- shorted FeCAP made of (001)-oriented Pca21 Hf0.5Zr0.5O2 and Mo(110) electrodes, 8 cation planes thick, ordered alloy, bcc Mo strained to fit the film, abrupt single-domain model, polarization counted from cubic fluorite, with 1 O removed for each outermost cation at its top interface, at the bottom electrode: TASK on r2SCAN+rVV10 geometries (remark: the same calculation in r2SCAN+rVV10 missed its lab check; includes any change in the interface's bonding) ΔΦB for electrons (P away from electrode − P toward electrode) -0.25 eV
- monoclinic hafnium(IV) oxide, V_O-C_O, O sites with 4 Hf ligands, mean bond length 2.20 Å, and 4 Hf ligands, mean bond length 2.20 Å, net spin moment 1 μB when the charge is -1 and 0 μB when it is -2, metastable geometry at charge -1: HSE06 (remark: the host also self-traps holes; such energies were too low in their lab check) vertical photoluminescence energy for hole capture at charge -2 3.47 eV, vertical excitation energy from the VBM to the defect level, initial charge state -1 5.25 eV
- zircon (ZrSiO4), P_Si-F_O, charge -1, spin 1/2, about C1 symmetry, nucleus: O with 1 Si at 1.62 Å and 2 Zr at 2.12 to 2.33 Å, 2.33 Å from the atom with the most spin: HSE06 (remark: this charge is never the stable one) local p-channel spin population (PAW-sphere projection) 0.002 electrons
- monoclinic zirconium(IV) oxide (P21/c, monoclinic), H_i-Ta_Zr, charge -1, C1 symmetry, local vibrational mode: the 2nd highest of 3: r²SCAN harmonic wavenumber 1266 cm-1, harmonic LVM frequency ω after D-for-H substitution at the defect 921 cm-1